Simulation summary

La2Cu7Al3 (P2/m, No. 10) by r²SCAN => bulk modulus 102 GPa
Sm3NS3 (Pnma, No. 62) by r²SCAN => electronic permittivity by r2SCAN 6.56
Ti3NbGe2C2 (P3m1) by r²SCAN => calculated band gap 0.00 eV
Nd5AsS4 (I4/mmm, No. 139) by r²SCAN (remark: 4f moments left out) => net magnetic moment 0.00 μB per atom